{"formula": "MgSc2NbN4", "sg": "No. 65", "xc": "DFT (r2SCAN)", "formation energy [eV atom⁻¹]": -1.72}
{"formula": "CuVMo3S8", "sg": "No. 58", "xc": "DFT (r2SCAN)", "formation energy [eV atom⁻¹]": -0.92}
{"formula": "Zr8Ti15GeO47", "sg": "P1", "xc": "DFT (r2SCAN)", "formation energy [eV atom⁻¹]": -3.38}
{"formula": "Li8Th3ZrTe12", "sg": "C2", "xc": "DFT (r2SCAN)", "formation energy [eV atom⁻¹]": -1.26}
{"formula": "LaAgAlTaO6", "sg": "No. 216", "xc": "hybrid DFT (HSE06)", "formation energy [eV atom⁻¹]": -2.72}
{"formula": "Sr2AuReO6", "sg": "No. 14", "xc": "DFT (r2SCAN)", "formation energy [eV atom⁻¹]": -2.14}
{"formula": "HgB4Se4", "sg": "No. 164", "xc": "DFT (r2SCAN)", "formation energy [eV atom⁻¹]": -0.17}
{"formula": "Bi8Te3", "sg": "No. 166", "xc": "r²SCAN+D4", "formation energy [eV atom⁻¹]": -0.12}
{"formula": "LiTa3Os4", "sg": "No. 229", "xc": "DFT (r2SCAN)", "formation energy [eV atom⁻¹]": -0.33}
{"formula": "ZnInAsTe", "sg": "No. 160", "xc": "r²SCANh", "formation energy [eV atom⁻¹]": -0.51}
{"formula": "CaCdNb2O7", "sg": "No. 46", "xc": "DFT (PBEsol)", "formation energy [eV atom⁻¹]": -2.58}
{"formula": "YNi6Si6", "sg": "P-4b2", "xc": "DFT (r2SCAN)", "formation energy [eV atom⁻¹]": -0.66}
{"formula": "Th5N4H8", "sg": "No. 12", "xc": "DFT (r2SCAN)", "formation energy [eV atom⁻¹]": -1.17}
{"formula": "Tl4Y7UCl28", "sg": "No. 1", "xc": "r²SCAN+rVV10", "formation energy [eV atom⁻¹]": -2.39}
{"formula": "La6Pt4Sn3", "sg": "No. 140", "xc": "DFT (r2SCAN)", "formation energy [eV atom⁻¹]": -1.10}
{"formula": "Sc4Se5", "sg": "No. 87", "xc": "DFT (r2SCAN)", "formation energy [eV atom⁻¹]": -1.94}
{"formula": "Cu6Sn2SiS9", "sg": "No. 5", "xc": "r²SCAN+rVV10", "formation energy [eV atom⁻¹]": -0.47}
{"formula": "W4GaB4", "sg": "No. 71", "xc": "DFT (PBEsol)", "formation energy [eV atom⁻¹]": -0.28}
{"formula": "LaPd2Ga3", "sg": "No. 191", "xc": "DFT (PBEsol)", "formation energy [eV atom⁻¹]": -0.79}
{"formula": "SiO2", "sg": "No. 122", "xc": "DFT (r2SCAN)", "formation energy [eV atom⁻¹]": -2.93, "experiment": "SiO2 (α): formation enthalpy -910.7 kJ/mol (single crystal, 298.15 K, calorimetry)"}
{"formula": "HgPtS2", "sg": "No. 14", "xc": "DFT (r2SCAN)", "formation energy [eV atom⁻¹]": -0.38}
{"formula": "Ba10Tb20O39(O2)", "sg": "No. 6", "xc": "DFT (r2SCAN)", "formation energy [eV atom⁻¹]": -3.51}
{"formula": "V5Si6As4", "sg": "Cmm2", "xc": "DFT (r2SCAN)", "formation energy [eV atom⁻¹]": -0.43}
{"formula": "BaPd7ClF15", "sg": "No. 146", "xc": "DFT (r2SCAN)", "formation energy [eV atom⁻¹]": -1.66}